Simulation summary

Mn on Mo's site beside an adatom of H in free-standing monolayer 2H-MoSe2 / DFT-HSE06 (remark: the same atoms are lower as another defect; such sites, shapes and spins missed their lab check) / nearest-neighbour H–Se distance in charge state -1: 1.49 Å / out-of-plane height of H above the monolayer's outer atomic plane in the -1 charge state: 1.20 Å / Bader charge of the H atom in charge state -1: -0.09 e / nearest-neighbour Mn–Se distance in charge state -2: 2.42 Å / Bader charge of the Mn atom in charge state -2: 1.07 e / nearest-neighbour H–Se distance in charge state -2: 1.49 Å